Calculated properties

GGA-PBE run on Ta3Hf2C5 in C2/m finished: calculated band gap = 0.00 eV